Calculated properties

Compound  System  Theory  Remark  Result
amorphous indium gallium zinc oxide with an atomic ratio of In:Ga:Zn = 10:1:1  12 non-hydroxyl O atoms (those within 4 Å of the defect) at interstitial H (charge +1; as a hydroxyl; nearest metals In at 2.7 Å, In at 2.7 Å, In at 2.9 Å, Zn at 3.1 Å and In at 3.1 Å)  r²SCAN  not checked against measurements; a learned potential made the glass; without the cell's charged background, about 0.2 eV higher per unit of positive charge  average O 1s XPS binding-energy shift (initial-state approximation, referenced to the same atoms without the defect) -0.01 eV
amorphous InGaZnO4 (cooled at 3 K/ps)  17 O atoms (those within 4 Å of the defect) at an O vacancy with one H 3.4 Å away (charge -1; as H on metal; the missing O was bonded to 2 Ga and 2 Zn; the metals nearest to the vacant site are Zn at 1.3 Å, Zn at 1.6 Å, Ga at 2.3 Å, In at 2.8 Å and Ga at 3.2 Å)  r²SCAN  not checked against measurements; a learned potential made the glass; it may ionize in a larger cell; metals trap two of the electrons, and in HSE06 such forms are almost never as stable as charge +1; without the cell's charged background, about 0.2 eV higher per unit of positive charge  average O 1s XPS binding-energy shift (initial-state approximation, referenced to the same atoms without the defect) -0.16 eV
a-GaZnO (Ga:Zn = 1:1)  12 O atoms (those within 4 Å of the defect) at interstitial H (charge -1; as H on metal; nearest metals Zn at 1.6 Å, Zn at 1.7 Å, Ga at 2.8 Å, Ga at 3.3 Å and Zn at 3.4 Å)  r²SCAN  not checked against measurements; a learned potential made the glass; usually not the lowest form at this charge; includes a lasting rearrangement of the glass; without the cell's charged background, about 0.2 eV higher per unit of positive charge  average O 1s XPS binding-energy shift (initial-state approximation, referenced to the same atoms without the defect) -0.20 eV
a-GaZnO (Ga:Zn = 5:1)  16 O atoms (those within 4 Å of the defect) at an O vacancy with one H 2.4 Å away (charge -1; as H on metal; the missing O was bonded to 2 Ga and 1 Zn; the metals nearest to the vacant site are Ga at 1.5 Å, Zn at 1.7 Å, Ga at 2.1 Å, Ga at 2.6 Å and Ga at 2.9 Å)  r²SCAN  not checked against measurements; a learned potential made the glass; metals trap two of the electrons; without the cell's charged background, about 0.2 eV higher per unit of positive charge  average O 1s XPS binding-energy shift (initial-state approximation, referenced to the same atoms without the defect) -0.07 eV
amorphous In-Zn oxide (In:Zn = 1:5)  13 O atoms (those within 4 Å of the defect) at an O vacancy (charge 0; the missing O was bonded to 2 In and 2 Zn; nearest metals Zn at 1.7 Å, In at 1.9 Å, In at 2.3 Å, Zn at 2.3 Å and Zn at 2.9 Å)  r²SCAN  not checked against measurements; a learned potential made the glass; it may ionize in a larger cell  average O 1s XPS binding-energy shift (initial-state approximation, referenced to the same atoms without the defect) 0.13 eV
a-InGaO (In:Ga = 1:5)  12 O atoms (those within 4 Å of the defect) at an O vacancy (charge +2; the missing O was bonded to 3 Ga; nearest metals Ga at 1.8 Å, Ga at 2.3 Å, Ga at 2.4 Å, Ga at 2.5 Å and In at 3.5 Å)  r²SCAN  not checked against measurements; a learned potential made the glass; without the cell's charged background, about 0.2 eV higher per unit of positive charge  average O 1s XPS binding-energy shift (initial-state approximation, referenced to the same atoms without the defect) 0.43 eV
amorphous In-Ga-Zn oxide (In:Ga:Zn = 4:2:3)  9 O atoms (those within 4 Å of the defect) at an O vacancy (charge +2; the missing O was bonded to 4 In; nearest metals In at 2.3 Å, In at 2.5 Å, In at 2.6 Å, Zn at 3.2 Å and In at 3.4 Å)  r²SCAN  not checked against measurements; a learned potential made the glass; without the cell's charged background, about 0.2 eV higher per unit of positive charge  average O 1s XPS binding-energy shift (initial-state approximation, referenced to the same atoms without the defect) 0.14 eV
a-GaZnO (Ga:Zn = 1:5)  16 O atoms (those within 4 Å of the defect) at an O vacancy with one H 2.5 Å away (charge -1; as H on metal; the missing O was bonded to 1 Ga and 3 Zn; the metals nearest to the vacant site are Ga at 1.6 Å, Zn at 1.6 Å, Zn at 1.7 Å, Zn at 2.5 Å and Ga at 3.2 Å)  r²SCAN  not checked against measurements; a learned potential made the glass; metals trap two of the electrons, and in HSE06 such forms are almost never as stable as charge +1; without the cell's charged background, about 0.2 eV higher per unit of positive charge  average O 1s XPS binding-energy shift (initial-state approximation, referenced to the same atoms without the defect) -0.14 eV
a-InZnO (In:Zn = 1:1)  13 O atoms (those within 4 Å of the defect) at an O vacancy (charge 0; the missing O was bonded to 1 In and 2 Zn; nearest metals Zn at 1.4 Å, Zn at 1.7 Å, In at 1.9 Å, Zn at 3.4 Å and Zn at 3.5 Å)  r²SCAN  not checked against measurements; a learned potential made the glass  average O 1s XPS binding-energy shift (initial-state approximation, referenced to the same atoms without the defect) 0.03 eV
amorphous indium gallium zinc oxide with an atomic ratio of In:Ga:Zn = 2:1:3  11 O atoms (those within 4 Å of the defect) at an O vacancy (charge +2; the missing O was bonded to 3 In and 1 Ga; nearest metals In at 2.2 Å, In at 2.3 Å, In at 2.5 Å, Ga at 2.6 Å and Ga at 3.1 Å)  r²SCAN  not checked against measurements; a learned potential made the glass; without the cell's charged background, about 0.2 eV higher per unit of positive charge  average O 1s XPS binding-energy shift (initial-state approximation, referenced to the same atoms without the defect) 0.05 eV
amorphous In-Ga-Zn oxide (In:Ga:Zn = 3:1:1)  12 non-hydroxyl O atoms (those within 4 Å of the defect) at interstitial H (charge +1; as a hydroxyl; nearest metals In at 2.5 Å, Ga at 2.6 Å, In at 2.7 Å, In at 2.7 Å and In at 2.7 Å)  r²SCAN  not checked against measurements; a learned potential made the glass; without the cell's charged background, about 0.2 eV higher per unit of positive charge  average O 1s XPS binding-energy shift (initial-state approximation, referenced to the same atoms without the defect) 0.14 eV
amorphous indium gallium zinc oxide with an atomic ratio of In:Ga:Zn = 4:1:1  11 non-hydroxyl O atoms (those within 4 Å of the defect) at interstitial H (charge +1; as a hydroxyl; nearest metals Zn at 2.5 Å, In at 2.6 Å, In at 2.6 Å, In at 3.3 Å and Zn at 3.4 Å)  r²SCAN  not checked against measurements; a learned potential made the glass; without the cell's charged background, about 0.2 eV higher per unit of positive charge  average O 1s XPS binding-energy shift (initial-state approximation, referenced to the same atoms without the defect) 0.03 eV
a-HfO2 on a-In3GaZn2O8  model's 2 O atoms bonded to two Hf and one Ga in the amorphous HfO2 in a stack  PBEsol on HSE06 geometries  atoms' shifts narrowly missed their lab check; one small model of the interface  mean O 1s chemical shift (initial state) from the average binding energy in the bulk-like region of the amorphous HfO2 0.30 eV; min. initial-state O 1s CLS (vs. a-HfO2 interior average) 0.13 eV; maximum initial-state O 1s core-level shift relative to the mean line inside the amorphous HfO2 0.47 eV
amorphous indium gallium zinc oxide with an atomic ratio of In:Ga:Zn = 2:1:2  14 O atoms (those within 4 Å of the defect) at an O vacancy holding one H (charge -1; as H on metal; the missing O was bonded to 1 In, 1 Ga and 1 Zn; nearest metals Ga at 1.5 Å, Zn at 1.9 Å, In at 2.0 Å, Zn at 3.4 Å and Zn at 3.7 Å)  r²SCAN  not checked against measurements; a learned potential made the glass; it may ionize in a larger cell; metals trap two of the electrons, and in HSE06 such forms are almost never as stable as charge +1; without the cell's charged background, about 0.2 eV higher per unit of positive charge  average O 1s XPS binding-energy shift (initial-state approximation, referenced to the same atoms without the defect) -0.02 eV
a-InZnO (In:Zn = 5:1)  13 non-hydroxyl O atoms (those within 4 Å of the defect) at interstitial H (charge +1; as a hydroxyl; nearest metals Zn at 2.5 Å, In at 2.6 Å, In at 2.6 Å, In at 3.0 Å and Zn at 3.2 Å)  r²SCAN  not checked against measurements; a learned potential made the glass; without the cell's charged background, about 0.2 eV higher per unit of positive charge  average O 1s XPS binding-energy shift (initial-state approximation, referenced to the same atoms without the defect) 0.07 eV
amorphous indium gallium zinc oxide with an atomic ratio of In:Ga:Zn = 2:1:1  12 O atoms (those within 4 Å of the defect) at an O vacancy (charge 0; the missing O was bonded to 1 In and 2 Ga; nearest metals In at 1.6 Å, Ga at 1.7 Å, Ga at 2.2 Å, Zn at 3.4 Å and Zn at 3.5 Å)  r²SCAN  not checked against measurements; a learned potential made the glass  average O 1s XPS binding-energy shift (initial-state approximation, referenced to the same atoms without the defect) 0.09 eV
amorphous indium gallium zinc oxide with an atomic ratio of In:Ga:Zn = 1:3:6  12 O atoms (those within 4 Å of the defect) at an O vacancy holding one H (charge +1; as H on metal; the missing O was bonded to 1 Ga and 3 Zn; nearest metals Zn at 1.7 Å, Zn at 2.1 Å, Ga at 2.7 Å, Zn at 2.7 Å and Ga at 3.5 Å)  r²SCAN  not checked against measurements; a learned potential made the glass; without the cell's charged background, about 0.2 eV higher per unit of positive charge  average O 1s XPS binding-energy shift (initial-state approximation, referenced to the same atoms without the defect) 0.03 eV
a-InZnO (In:Zn = 1:3)  12 O atoms (those within 4 Å of the defect) at an O vacancy holding one H (charge +1; as H on metal; the missing O was bonded to 1 In and 3 Zn; nearest metals Zn at 2.0 Å, Zn at 2.1 Å, In at 2.4 Å, Zn at 2.8 Å and Zn at 3.4 Å)  r²SCAN  not checked against measurements; a learned potential made the glass; without the cell's charged background, about 0.2 eV higher per unit of positive charge  average O 1s XPS binding-energy shift (initial-state approximation, referenced to the same atoms without the defect) 0.11 eV
a-InZnO (In:Zn = 1:2)  13 O atoms (those within 4 Å of the defect) at an O vacancy holding one H (charge -1; as H on metal; the missing O was bonded to 2 In and 2 Zn; nearest metals Zn at 1.9 Å, In at 2.1 Å, In at 2.3 Å, Zn at 2.7 Å and Zn at 3.2 Å)  r²SCAN  not checked against measurements; a learned potential made the glass; it may ionize in a larger cell; metals trap two of the electrons, and in HSE06 such forms are almost never as stable as charge +1; without the cell's charged background, about 0.2 eV higher per unit of positive charge  average O 1s XPS binding-energy shift (initial-state approximation, referenced to the same atoms without the defect) 0.02 eV
amorphous indium gallium zinc oxide with an atomic ratio of In:Ga:Zn = 2:3:1  13 O atoms (those within 4 Å of the defect) at an O vacancy (charge +2; the missing O was bonded to 1 In and 2 Ga; nearest metals Ga at 2.2 Å, In at 2.2 Å, Ga at 2.8 Å, Zn at 3.0 Å and In at 3.1 Å)  r²SCAN  not checked against measurements; a learned potential made the glass; without the cell's charged background, about 0.2 eV higher per unit of positive charge  average O 1s XPS binding-energy shift (initial-state approximation, referenced to the same atoms without the defect) 0.01 eV
a-InGaO (In:Ga = 1:2)  12 O atoms (those within 4 Å of the defect) at an O vacancy (charge +2; the missing O was bonded to 3 Ga; nearest metals Ga at 2.0 Å, Ga at 2.1 Å, Ga at 2.2 Å, In at 3.2 Å and Ga at 3.7 Å)  r²SCAN  not checked against measurements; a learned potential made the glass; includes a lasting rearrangement of the glass; without the cell's charged background, about 0.2 eV higher per unit of positive charge  average O 1s XPS binding-energy shift (initial-state approximation, referenced to the same atoms without the defect) 0.35 eV
a-InGaO (In:Ga = 2:1)  19 non-hydroxyl O atoms (those within 4 Å of the defect) at an O vacancy holding two H (charge +2; as one H on metal and a hydroxyl; the missing O was bonded to 1 In and 2 Ga; nearest metals Ga at 2.0 Å, Ga at 2.1 Å, In at 2.4 Å, In at 3.0 Å and Ga at 3.7 Å)  r²SCAN  not checked against measurements; a learned potential made the glass; without the cell's charged background, about 0.2 eV higher per unit of positive charge  average O 1s XPS binding-energy shift (initial-state approximation, referenced to the same atoms without the defect) 0.16 eV
amorphous In-Ga-Zn oxide (In:Ga:Zn = 1:1:2)  10 non-hydroxyl O atoms (those within 4 Å of the defect) at interstitial H (charge -1; as a hydroxyl; nearest metals Zn at 2.5 Å, Zn at 2.6 Å, Zn at 2.6 Å, Zn at 2.6 Å and In at 2.7 Å)  r²SCAN  not checked against measurements; a learned potential made the glass; it may ionize in a larger cell; metals trap two of the electrons, and in HSE06 such forms are almost never as stable as charge +1; includes a lasting rearrangement of the glass; without the cell's charged background, about 0.2 eV higher per unit of positive charge  average O 1s XPS binding-energy shift (initial-state approximation, referenced to the same atoms without the defect) -0.05 eV
amorphous In-Ga oxide (In:Ga = 1:1)  16 non-hydroxyl O atoms (those within 4 Å of the defect) at two interstitial H from a split H2 (charge 0; as one H on metal and a hydroxyl; the metals nearest to either H are In at 1.8 Å, Ga at 2.3 Å, In at 2.7 Å, In at 2.7 Å and In at 2.8 Å)  r²SCAN  not checked against measurements; a learned potential made the glass  average O 1s XPS binding-energy shift (initial-state approximation, referenced to the same atoms without the defect) -0.04 eV